Calculated properties

Q: What does mBJ give for KTeF5 (space group #129)?
A: The calculated band gap in mBJ is 6.69 eV.